Computed values

alpha-Al2O3, (C_Al–F_O) defect complex, charge 0, atom: C with 3 O at 1.49 to 1.52 Å and 1 Al at 2.11 Å, part of the defect / r²SCAN ΔSCF (remark: such values missed their lab check) / initial-state contribution to the C 1s core-level shift relative to substitutional C on the Al site in charge state +1: -4.29 eV
Si-N cleavage reaction in silicon nitride wet etching by aqueous HF2⁻ (model cluster Si(NH2)3-NHSi(NH2)3), plus 3 explicit H2O, etchant conc. 1 M, proceeding associatively / ωB97M-V/SMD//B3LYP-D4 (remark: this method missed its lab check; probably overstates the barrier, as another protonated group would leave first; ωB97M-V's Si-N barriers are far below those from measured etch rates) / ΔG‡(25 °C, largest rise from reactants or any earlier minimum): 56.4 kJ mol⁻¹ / log10 of the Eyring rate constant per bond (s⁻¹) at 25 °C and 1 M etchant: 2.9 / log_10 of the second-order transition-state theory rate constant per bond in M⁻¹ s⁻¹ (25 °C, dilute limit): 7.7
In2O3 in the amorphous phase, O atom (neighbours In at 1.99 Å (which has 5 O), In at 2.06 Å (6 O), In at 2.11 Å (6 O)), undefected host, quenched structure no. 3, broadening width 1 eV, energies corrected to reproduce the experimental peak in ZnO / r²SCAN with half a core hole (remark: not checked against measurements; a learned potential made the glass) / peak absorption cross section at the oxygen K edge (1st peak out of 5): 0.98 Mb / oxygen K-edge photoabsorption cross section at peak 2 of 5: 0.75 Mb / O K-edge XAS peak height (absolute cross section, 3rd of 5 peaks): 0.96 Mb / oxygen K-edge X-ray absorption cross section at peak 4 of 5: 0.91 Mb / oxygen K-edge X-ray absorption cross section at peak 5 of 5: 0.46 Mb
the reaction CH2CCHCCH* → CHCCHCCH* + H* on Al/Co-terminated CoAl(110) / optB88-vdW//rev-vdW-DF2 (remark: the same calculation in rev-vdW-DF2 missed its lab check) / transition-state energy relative to the adsorbed reactant: 0.53 eV / apparent activation barrier, referenced to the gas-phase reactant: -3.64 eV
gas-phase ion-pair formation e⁻ + GeH(OMe) → GeH⁻ + OCH3⁺ (rearranged) + e⁻ / r²SCAN-D4//ωB97X-D3(BJ) (remark: not checked against measurements) / thermodynamic energy threshold E_thr at 0 K: 9.71 eV
gas-phase ion-pair formation e⁻ + BMe2(NMe3) → BMe2⁻ + NMe3⁺ + e⁻ / r²SCAN-D4//ωB97X-D3(BJ) (remark: not checked against measurements) / thermodynamic energy threshold E_thr at 0 K: 8.64 eV
sandwich of non-crystalline HfO2 between TiN(001) slabs (oxygen content raised by 5.2 atoms per nm²), N atom (bonded to 6 Ti at 2.11 to 2.14 Å; 3.5 Å from the defect's centre; 4.3 Å into the electrode from the electrode's outer plane) at interstitial H (3.2 Å into the electrode from the electrode's outer plane) in a stack / PBEsol ΔSCF on r²SCAN geometries (remark: atoms' shifts narrowly missed their lab check; one small model of the interface; the stack has a lower, rebuilt form) / BE(N 1s) from the Fermi level after calibration against a single measured line: 397.42 eV / N 1s binding energy shift with respect to the average peak position within the electrode without the defect: -0.08 eV / initial-state term of the N 1s XPS chemical shift, measured from the mean peak position within the electrode of the model without the defect: -0.05 eV / final-state (FS) part of the nitrogen 1s photoemission shift from the average line inside the electrode before the defect is introduced: -0.03 eV
clean W(110), MoO2Cl2 adsorbed on a full inhibitor layer of butanal (bound by butanal → C4H7O* + ½ H2; 4.0 per nm²), less one molecule per cell,, 1.48 nm² supercell / rev-vdW-DF2//r²SCAN+rVV10 (remark: not checked against measurements) / molecular adsorption energy, E(surface + molecule) − E(surface) − E(molecule): -3.67 eV
2H-MoSe2 (P63/mmc) with Nb on 2% of the Mo sites (3.2×10²⁰ cm⁻³), bulk layered crystal, periodic array of neutral dopants, at the undoped r2SCAN+rVV10 lattice, no spin-orbit coupling / TASK on r²SCAN+rVV10 geometries (remark: not checked against measurements) / shift of the valence band maximum on doping, referenced to the host atomic cores: 0.043 eV / VBM spectral weight: 97 % / Nb character at the top of the valence band: 2.2 % / CBM shift upon doping, with host-core alignment: 0.015 eV / Bloch character retained by the conduction band edge: 98 % / niobium character of the conduction band edge: 0.2 %
aqueous-phase Ge–F scission of Ge(OH)3-F by the OH⁻ ion, plus 3 explicit H2O, etchant conc. 1 M, proceeding associatively / ωB97M-V/SMD//B3LYP-D4 (remark: this method missed its lab check) / electronic energy change on forming the reactant complex from the isolated reactants: -94.3 kJ mol⁻¹ / electronic energy change from the isolated reactants to the first TS (germanium–oxygen bond formation and 2 hydrogen transfers): -66.1 kJ mol⁻¹ / electronic energy of the adduct intermediate relative to the separated reactants: -136.4 kJ mol⁻¹ / electronic energy ΔE of the second TS (rupture of the Ge–F bond) measured from the separated reactants: -115.0 kJ mol⁻¹ / electronic energy change from the isolated reactants to the product complex: -127.5 kJ mol⁻¹
amorphous In-Ga-Zn oxide (In:Ga:Zn = 5:1:3), In atom (bonded to 5 O; 2.98 Å from the defect) at an O vacancy holding one H (charge +1; as H on metal; the missing O was bonded to 1 Ga and 2 Zn; nearest metals Ga at 1.9 Å, Zn at 2.0 Å, Zn at 2.3 Å, In at 3.0 Å and Ga at 3.4 Å) / HSE06 on r²SCAN geometries (remark: such values missed their lab check, which had only other elements; a learned potential made the glass) / ¹¹⁵In quadrupolar coupling constant C_Q: 287 MHz
gaseous AsHCl2⁺, doublet, cation of: dichloroarsine / ωB97X-D3(BJ) / ω_harm (mode 1 of 6, numbered by increasing wavenumber): 164 cm^-1 / ω_harm (mode 2 of 6, numbered by increasing wavenumber): 486 cm^-1 / ω_harm (mode 3 of 6, numbered by increasing wavenumber): 518 cm^-1 / ω_harm (mode 4 of 6, numbered by increasing wavenumber): 606 cm^-1 / ω_harm (mode 5 of 6, numbered by increasing wavenumber): 735 cm^-1 / ω_harm (mode 6 of 6, numbered by increasing wavenumber): 2231 cm^-1
cyclo-CCCH2CH2CCHCH2CH2_ads at the Ir(211) surface / rev-vdW-DF2 (remark: this method missed its lab check) / formation energy referenced to gas-phase CH4 and H2: 5.55 eV
isolated neutral Li–K atom pair, lowest-energy electronic solution found / scalar-relativistic r²SCAN / ε_HOMO(R = 0.25 Å): -3.07 eV / ε_HOMO(R = 0.3 Å): -3.00 eV / ε_HOMO(R = 0.35 Å): -2.96 eV / ε_HOMO(R = 0.4 Å): -2.96 eV / ε_HOMO(R = 0.45 Å): -2.98 eV / ε_HOMO(R = 0.5 Å): -3.05 eV
adsorbed SiH4 on bare Cu(110), molecular adsorbate, areal density 0.93 nm⁻² / rev-vdW-DF2 (remark: the same calculation in r2SCAN+rVV10 missed its lab check; at best metastable, as a reacted form is lower in r2SCAN+rVV10) / adsorption energy (negative if bound): -0.64 eV
SiH2I* → SiHI* + H* on Si-terminated TiSi(210) (b < c < a) / rev-vdW-DF2 (remark: not checked against measurements) / reaction energy with each species adsorbed separately: 0.04 eV
SiCl2CH3* on Co/Si-terminated CoSi(100) / optB88-vdW//rev-vdW-DF2 (remark: the same calculation in rev-vdW-DF2 missed its lab check) / formation energy relative to CH4(g), SiH4(g), HCl(g) and H2(g): -2.92 eV
regular O site near the interface between amorphous InGa3Zn2O8 and amorphous HfO2 on top of it, 4.0 Å into the amorphous InGa3Zn2O8 from interface 2, total charge +1, reaction: O-H → H on another O, sought towards the channel's middle / r²SCAN + transition-state theory with a kT/h prefactor (remark: one path at one site in one model; may include a change elsewhere in the stack; not checked against measurements) / base-10 logarithm of the zero-point-corrected forward rate in s⁻¹ at 125 °C: -0.3 / base-10 logarithm of the zero-point-corrected forward rate in s⁻¹ at 400 °C: 5.3
H_O (one H on an O site) in amorphous In-Ga-Zn oxide with In:Ga:Zn = 1:1:2, q = +1, H–Ga = 1.70 and 1.76 Å, nearest O at 2.60 Å from H / r2SCAN (remark: a learned potential made the glass; this method's wavenumbers just missed their lab check) / harmonic ν_max of H: 1549 cm^-1 / Bader atomic charge of H: -0.46 e
alpha-quartz SiO2 in P3221, P on O's site, net spin 1 μB at charge 0 and 0 μB at charge -1 / DD-r²SCAN / mass-weighted structural difference ΔQ = (Σ mi ΔR_i²)^½ between charge states 0 and -1: 1.72 amu^½ Å / ΔR_max between charge states 0 and -1: 0.11 Å
InGaZnO4 in the amorphous phase, Zn atom (with a share of the trapped electrons; neighbours O at 1.99, 2.00 and 2.18 Å; nearest metal Ga at 2.51 Å; 1.81 Å from the defect) at an O vacancy (charge 0; the missing O was bonded to 1 In, 1 Ga and 2 Zn; nearest metals Ga at 1.7 Å, Zn at 1.8 Å, Zn at 2.3 Å, In at 2.4 Å and Zn at 3.2 Å) / HSE06 on r²SCAN geometries (remark: such values missed their lab check; a learned potential made the glass; the sign means little, as η is near 1) / zinc-67 quadrupolar coupling C_Q: 18.5 MHz / asymmetry parameter of the nuclear quadrupole interaction: 0.82
monoclinic HfO2, Pd_Hf, net magnetization 1 μB (q = -3), 0 μB (q = -4) / r2SCAN (remark: it has rearranged away from the named sites; a lower electronic state was found; one vibration describes it poorly; such barriers missed their lab check, and real ones can be far lower) / electron capture barrier Eb (classical, CCD, initial charge state q = -3): 0.72 eV / non-radiative electron-capture barrier by Marcus theory, starting from charge state -3: 0.16 eV
perovskite SrTiO3 with 1 Hf for Ti in 4 formula units, (001) film at -3% biaxial strain, space group P4 / r²SCAN+rVV10 (remark: not checked against measurements; for one orientation of the dopants) / strain energy relative to the unstrained cell: 77.0 meV per formula unit / average biaxial stress (+ tensile, − compressive): -8.5 GPa
amorphous In-Ga mixed oxide with a molar In-to-Ga ratio of 1:5, Ga atom (bonded to 4 O and 1 H; to 5 O without the defect; 1.75 Å from the defect) at an O vacancy holding one H (charge +1; as H on metal; the missing O was bonded to 3 Ga; nearest metals Ga at 1.8 Å, Ga at 1.8 Å, Ga at 2.2 Å, Ga at 3.5 Å and Ga at 3.9 Å) / HSE06 on r²SCAN geometries (remark: such values missed their lab check; a learned potential made the glass) / ⁷¹Ga quadrupole coupling C_Q (eQV_zz/h): -24.3 MHz